Computed values

Within DFT-r2SCAN, a neutral yttrium vacancy (V_Y) in tetragonal YMo2Si2C in P4/mmm, tetragonal (48-atom cell) is found to have a largest atomic shift in the host crystal of 0.024 Å.

Within DFT-r2SCAN, neutral interstitial germanium (Ge_i) in orthorhombic Ba3Ge2Si2 in Immm, orthorhombic (35-atom cell) is found to have a largest atomic shift in the host crystal of 0.989 Å.

A neutral interstitial fluorine atom (F_i) in triclinic ordered Ga0.625Al0.375P0.625As0.375 in P1, triclinic (32-atom cell) was studied in DFT-r2SCAN, where its largest atomic shift in the host crystal equals 0.305 Å.

A neutral arsenic vacancy (V_As) (next to 1 B) in trigonal Ga2B4As3Sb3 in P3m1, trigonal (36-atom cell) was studied in DFT-r2SCAN, where its largest atomic shift in the host crystal equals 0.417 Å.

Within DFT-HSE06, neutral interstitial tellurium (Te_i) in monoclinic K2Cd2STe2 in C2/m, monoclinic (28-atom cell) is found to have a largest atomic shift in the host crystal of 0.993 Å.

Within DFT-r2SCAN, neutral interstitial antimony (Sb_i) in monoclinic Y6Bi2Sb3Te in C2/m, monoclinic (36-atom cell) is found to have a largest atomic shift in the host crystal of 1.184 Å.

Within DFT-r2SCAN, neutral interstitial tellurium (Te_i) in rhombohedral CsLuTe2 in R-3m, rhombohedral (28-atom cell) is found to have a largest atomic shift in the host crystal of 1.302 Å.

Within DFT-HSE06, neutral interstitial fluorine (F_i) in monoclinic ScMoO4F in C2/m, monoclinic (28-atom cell) is found to have a largest atomic shift in the host crystal of 0.460 Å.